Computed values

Cr$_3$LaBa$_2$O$_9$ in C2, no. 5; r2SCAN meta-GGA; calculated E$_{CBM}$ − E$_{VBM}$ over the mesh k-points only (may exceed the true E$_g$, taken as 0 if below 0.1 eV) 0.00 eV